Calculated properties

Crystal & Symmetry & Method & Magnetic moment [μB per atom] \\
\hline
lanthanum lead oxide (La3PbO) & Pm-3m, No. 221 & r2SCAN+rVV10 & 0.0 \\
aluminum silicide (AlSi31) & I-43m, No. 217 & r2SCAN & 0.0 \\
LiRhIn2 intermetallic & Fm-3m, No. 225 & r2SCAN+rVV10 & 0.0 \\
wurtzite GaN & P63mc, No. 186 & r2SCANh & 0.0 \\